DFT results

| Compound | Symmetry | Method | E_form [eV atom⁻¹] |
|---|---|---|---|
| ordered Sn0.2Ge0.8Te | R3m | PBE | -0.1 |